First-principles data

[harmonic transition-state theory on RPBE//rev-vdW-DF2] the reaction N2H4* → 2 NH2* on Mo(321) precovered with 6.3 Br per nm², 1.11 nm² cell: log10 of the forward rate coefficient in s⁻¹ at 200 °C = 7.7, log10 of the forward rate coefficient in s⁻¹ at 300 °C = 8.7, log10 of the forward rate coefficient in s⁻¹ at 400 °C = 9.3, 300 °C reverse rate constant per site at unit coverages, log10(k/s⁻¹) = -16.8
[harmonic transition-state theory on r2SCAN+rVV10//rev-vdW-DF2] Rh(hfac)(CO)2* → Rh(CF3C(O)CC(CF3)O)(CO)2* + H* on Rh(211) with 5.6 O atoms nm⁻² preadsorbed, 1.78 nm² cell, hfac: hexafluoroacetylacetonate (remark: the same calculation in rev-vdW-DF2 missed its lab check on clean surfaces' barriers; the slab's lower magnetic state isn't used; may be too fast, as any rise to the separated fragments isn't counted): log10 of the forward rate coefficient in s⁻¹ at 200 °C = -0.2, log10 of the forward rate coefficient in s⁻¹ at 300 °C = 2.1, log10 of the forward rate coefficient in s⁻¹ at 400 °C = 3.8, log10(reaction probability per collision from the gas) at 300 °C, site blocking by the layer ignored = 0.0
[harmonic transition-state theory on rev-vdW-DF2] the reaction SiF2I* → SiF2* + I* on Si-terminated HfSi(210) (axes b < c < a) (remark: this method missed its lab check on barriers): log10 of the forward rate coefficient in s⁻¹ at 200 °C = 11.8, log10 of the forward rate coefficient in s⁻¹ at 300 °C = 12.0, log10 of the forward rate coefficient in s⁻¹ at 400 °C = 12.1, 300 °C reverse rate constant per site at unit coverages, log10(k/s⁻¹) = 12.1
[harmonic transition-state theory on rev-vdW-DF2] reaction Ir(hfac)(CO)2* → Ir(CF3C(O)CC(CF3)O)(CO)2* + H* on Ir(111) precovered with 5.6 CO per nm², 1.61 nm² cell, hfac: hexafluoroacetylacetonate (remark: this method missed its lab check on clean surfaces' barriers; may be too fast, as any rise to the separated fragments isn't counted): log10 of the forward rate coefficient in s⁻¹ at 200 °C = 6.6, log10 of the forward rate coefficient in s⁻¹ at 300 °C = 7.8, log10 of the forward rate coefficient in s⁻¹ at 400 °C = 8.7, log10(reaction probability per collision from the gas) at 300 °C, site blocking by the layer ignored = 0.0
[harmonic transition-state theory on optB88-vdW//rev-vdW-DF2] H transfer from adsorbed CHCHCHC to the Mo/Si-terminated tetragonal MoSi2(110) surface to give CCHCHC* and H* (remark: the same calculation in rev-vdW-DF2 missed its lab check on barriers): log10 of the forward rate coefficient in s⁻¹ at 200 °C = 5.5, log10 of the forward rate coefficient in s⁻¹ at 300 °C = 6.8, log10 of the forward rate coefficient in s⁻¹ at 400 °C = 7.8, 300 °C reverse rate constant per site at unit coverages, log10(k/s⁻¹) = 5.8
[harmonic transition-state theory on r2SCAN+rVV10//rev-vdW-DF2] the reaction RuCl2(CO)3* → RuCl2(CO)2* + CO* on Ru(0001) precovered with 15.7 Zn per nm², 1.02 nm² cell (remark: the same calculation in rev-vdW-DF2 missed its lab check on clean surfaces' barriers; it may split as it lands; may be too fast, as any rise to the separated fragments isn't counted): log10 of the forward rate coefficient in s⁻¹ at 200 °C = 1.7, log10 of the forward rate coefficient in s⁻¹ at 300 °C = 3.7, log10 of the forward rate coefficient in s⁻¹ at 400 °C = 5.1
[harmonic transition-state theory on r2SCAN+rVV10//rev-vdW-DF2] MoI4* dissociation to MoI3* + I* over Si-precovered, Si-terminated Mo3Si(110) (8.9 adatoms/nm²), surface cell area 1.35 nm² (remark: the same calculation in rev-vdW-DF2 missed its lab check on clean surfaces' barriers; may be too fast, as any rise to the separated fragments isn't counted): log10 of the forward rate coefficient in s⁻¹ at 200 °C = 10.4, log10 of the forward rate coefficient in s⁻¹ at 300 °C = 10.7, log10 of the forward rate coefficient in s⁻¹ at 400 °C = 10.9, log10 of the reactive uptake coefficient per gas-surface collision at T = 300 °C = 0.0
[harmonic transition-state theory on RPBE//rev-vdW-DF2] surface reaction Hf(NH3)Cl_ads → Hf(NH3)_ads + Cl_ads on HfN(100), Hf/N termination: log10 of the forward rate coefficient in s⁻¹ at 200 °C = 5.1, log10 of the forward rate coefficient in s⁻¹ at 300 °C = 6.3, log10 of the forward rate coefficient in s⁻¹ at 400 °C = 7.2
[harmonic transition-state theory on rev-vdW-DF2] reaction ZrCpCl2* + AlH3Cl* → ZrHCpCl2* + AlH2Cl* on Al-terminated D023-ZrAl3(110) (remark: this method missed its lab check on barriers): log10 of the forward rate constant in s⁻¹ at 200 °C, per site at unit coverages = 3.0, log10 of the forward rate constant in s⁻¹ at 300 °C, per site at unit coverages = 4.8, log10 of the forward rate constant in s⁻¹ at 400 °C, per site at unit coverages = 6.1, 300 °C reverse rate constant per site at unit coverages, log10(k/s⁻¹) = 0.8
[harmonic transition-state theory on rev-vdW-DF2] the reaction Al(EtCp)(CH3)2* → Al(EtCp)(CH3)* + CH3* on Al/Ir-terminated IrAl(110) (remark: this method missed its lab check on barriers; an adsorbate's ring lies on the surface, and has nearly left its metal): log10 of the forward rate coefficient in s⁻¹ at 200 °C = 10.1, log10 of the forward rate coefficient in s⁻¹ at 300 °C = 10.6, log10 of the forward rate coefficient in s⁻¹ at 400 °C = 11.0, 300 °C reverse rate constant per site at unit coverages, log10(k/s⁻¹) = 6.5
[harmonic transition-state theory on rev-vdW-DF2] the reaction SiH3Cl* → SiH2Cl* + H* on Si-terminated tetragonal WSi2(112) precovered with 9.6 Si per nm², 1.24 nm² cell (remark: this method missed its lab check on clean surfaces' barriers; the surface itself rearranges): log10 of the forward rate coefficient in s⁻¹ at 200 °C = 8.3, log10 of the forward rate coefficient in s⁻¹ at 300 °C = 8.9, log10 of the forward rate coefficient in s⁻¹ at 400 °C = 9.4, 300 °C reverse rate constant per site at unit coverages, log10(k/s⁻¹) = 3.0, log10 of the reactive uptake coefficient per gas-surface collision at T = 300 °C = -1.5
[harmonic transition-state theory on rev-vdW-DF2] dissociation of adsorbed SiH3N(CH3)2 into adsorbed N(CH3)2 and SiH3 on Si-terminated NbSi2(10-12) with 5.2 preadsorbed I atoms per nm², surface cell area 1.53 nm² (remark: this method missed its lab check on clean surfaces' barriers; an adsorbed state may be short-lived; the layer rearranges into a higher form than its reference, and a lower one may exist; may be too fast, as any rise to the separated fragments isn't counted; further bonds break past the saddle): log10 of the forward rate coefficient in s⁻¹ at 200 °C = -2.3, log10 of the forward rate coefficient in s⁻¹ at 300 °C = 0.2, log10 of the forward rate coefficient in s⁻¹ at 400 °C = 1.9
[harmonic transition-state theory on RPBE//rev-vdW-DF2] reaction Ni(dmap)2* → Ni(dmap)* + dmap* on Al-terminated NiAl(100), dmap: 1-dimethylamino-2-propoxide (remark: a bond is so stretched that an adsorbate may be little more than its pieces): log10 of the forward rate coefficient in s⁻¹ at 200 °C = 11.8, log10 of the forward rate coefficient in s⁻¹ at 300 °C = 12.0, log10 of the forward rate coefficient in s⁻¹ at 400 °C = 12.1
[harmonic transition-state theory on optB88-vdW//rev-vdW-DF2] reaction AlH3(N(CH3)3)* → AlH3* + N(CH3)3* on Al/Co-terminated CoAl(110) precovered with 3.3 CH2CHCH2 per nm², surface cell area 0.91 nm² (remark: the same calculation in rev-vdW-DF2 missed its lab check on clean surfaces' barriers; only an estimate, as no saddle converged; may be too fast, as any rise to the separated fragments isn't counted): log10 of the forward rate coefficient in s⁻¹ at 200 °C = 9.4, log10 of the forward rate coefficient in s⁻¹ at 300 °C = 10.1, log10 of the forward rate coefficient in s⁻¹ at 400 °C = 10.7, log10(reaction probability per collision from the gas) at 300 °C, site blocking by the layer ignored = 0.0
[harmonic transition-state theory on RPBE//rev-vdW-DF2] the reaction CCHCC* → CCCC* + H* on Al/Ru-terminated RuAl(110): log10 of the forward rate coefficient in s⁻¹ at 200 °C = 1.2, log10 of the forward rate coefficient in s⁻¹ at 300 °C = 3.2, log10 of the forward rate coefficient in s⁻¹ at 400 °C = 4.7, 300 °C reverse rate constant per site at unit coverages, log10(k/s⁻¹) = 5.2
[harmonic transition-state theory on optB88-vdW//rev-vdW-DF2] chlorine transfer to the surface (SiH3Cl* → SiH3* + Cl*) on Si-terminated C54-TiSi2(111) with an initial I adatom density of 5.9 nm⁻², surface cell area 1.36 nm² (remark: the same calculation in rev-vdW-DF2 missed its lab check on clean surfaces' barriers; the layer has a lower arrangement that the search missed; the surface itself rearranges; the path may rise further; only an estimate, as no saddle converged): log10 of the forward rate coefficient in s⁻¹ at 200 °C = 3.4, log10 of the forward rate coefficient in s⁻¹ at 300 °C = 4.7, log10 of the forward rate coefficient in s⁻¹ at 400 °C = 5.6, log10(reaction probability per collision from the gas) at 300 °C, site blocking by the layer ignored = -6.8
[harmonic transition-state theory on rev-vdW-DF2] loss of one Cl atom from adsorbed SiCl3CH3 to the Co(0001) surface, leaving SiCl2CH3* and Cl* (remark: this method missed its lab check on barriers; further bonds break past the saddle): log10 of the forward rate coefficient in s⁻¹ at 200 °C = 6.6, log10 of the forward rate coefficient in s⁻¹ at 300 °C = 7.6, log10 of the forward rate coefficient in s⁻¹ at 400 °C = 8.4, 300 °C reverse rate constant per site at unit coverages, log10(k/s⁻¹) = -5.7, log10 of the reactive uptake coefficient per gas-surface collision at T = 300 °C = -4.5
[harmonic transition-state theory on rev-vdW-DF2] Al(C2H5)I* → Al(C2H5)* + I* on Al/Cu-terminated θ-CuAl2(101) (remark: this method missed its lab check on barriers): log10 of the forward rate coefficient in s⁻¹ at 200 °C = 9.8, log10 of the forward rate coefficient in s⁻¹ at 300 °C = 10.3, log10 of the forward rate coefficient in s⁻¹ at 400 °C = 10.6, 300 °C reverse rate constant per site at unit coverages, log10(k/s⁻¹) = 9.0
[harmonic transition-state theory on RPBE//rev-vdW-DF2] Si2H6* dissociation to 2 SiH3* on the Si termination of TaSi2(10-12), precovered with 9.2 Cl per nm², surface cell area 1.53 nm² (remark: the surface itself rearranges; the layer rearranges into a lower form than its reference; it may split as it lands; the layer has a lower arrangement that the search missed; counts from the reactant's rearranged layer; the top may be too high, as its layer is in a higher form than the reactant's; may include a further rebuilding of the surface; the layer is metastable; only an estimate, as no saddle converged; the reactant is unbound in this method, so this means little): log10 of the forward rate coefficient in s⁻¹ at 200 °C = -30.3, log10 of the forward rate coefficient in s⁻¹ at 300 °C = -23.5, log10 of the forward rate coefficient in s⁻¹ at 400 °C = -18.7
[harmonic transition-state theory on r2SCAN+rVV10//rev-vdW-DF2] surface step CH2CH* → CH2* + CH* on aluminum/copper-terminated η2-CuAl(001), cell axes b < c < a (remark: the same calculation in rev-vdW-DF2 missed its lab check on barriers): log10 of the forward rate coefficient in s⁻¹ at 200 °C = -2.3, log10 of the forward rate coefficient in s⁻¹ at 300 °C = 0.5, log10 of the forward rate coefficient in s⁻¹ at 400 °C = 2.4, 300 °C reverse rate constant per site at unit coverages, log10(k/s⁻¹) = -1.3
[harmonic transition-state theory on rev-vdW-DF2] surface reaction CH2N_ads → HCN_ads + H_ads on CoSi2(110), Co/Si termination (remark: this method missed its lab check on barriers): log10 of the forward rate coefficient in s⁻¹ at 200 °C = 2.2, log10 of the forward rate coefficient in s⁻¹ at 300 °C = 4.1, log10 of the forward rate coefficient in s⁻¹ at 400 °C = 5.4, 300 °C reverse rate constant per site at unit coverages, log10(k/s⁻¹) = 7.3
[harmonic transition-state theory on optB88-vdW//rev-vdW-DF2] H transfer from adsorbed CH3CH(CH3)NH2 to the Ni/Si-terminated NiSi(010) surface (unit cell with b < a < c) to give CH3CH(CH3)NH* and H* (remark: the same calculation in rev-vdW-DF2 missed its lab check on barriers): log10 of the forward rate coefficient in s⁻¹ at 200 °C = 7.5, log10 of the forward rate coefficient in s⁻¹ at 300 °C = 8.4, log10 of the forward rate coefficient in s⁻¹ at 400 °C = 9.1, 300 °C reverse rate constant per site at unit coverages, log10(k/s⁻¹) = 4.6, log10 of the reactive uptake coefficient per gas-surface collision at T = 300 °C = 0.0
[harmonic transition-state theory on optB88-vdW//rev-vdW-DF2] SiH3N(CH3)2* → N(CH3)2* + SiH3* step on a mixed Co/Si-terminated CoSi(100) slab carrying 1.9 co-adsorbed Cp per nm², surface cell area 1.56 nm² (remark: the same calculation in rev-vdW-DF2 missed its lab check on clean surfaces' barriers; it may split as it lands; may be too fast, as any rise to the separated fragments isn't counted): log10 of the forward rate coefficient in s⁻¹ at 200 °C = 2.0, log10 of the forward rate coefficient in s⁻¹ at 300 °C = 4.0, log10 of the forward rate coefficient in s⁻¹ at 400 °C = 5.4
[harmonic transition-state theory on optB88-vdW//rev-vdW-DF2] the reaction OH* → H* + O* on Ru/Si-terminated CsCl-type RuSi(110) precovered with 10.3 O per nm², 0.97 nm² cell (remark: the same calculation in rev-vdW-DF2 missed its lab check on clean surfaces' barriers; the surface itself rearranges; the layer rearranges into a lower form than its reference; the layer has a lower arrangement that the search missed; counts from the reactant's rearranged layer; may include a further rebuilding of the surface; the barrier may be too low, as DFT didn't follow the whole path): log10 of the forward rate coefficient in s⁻¹ at 200 °C = 1.6, log10 of the forward rate coefficient in s⁻¹ at 300 °C = 3.5, log10 of the forward rate coefficient in s⁻¹ at 400 °C = 4.9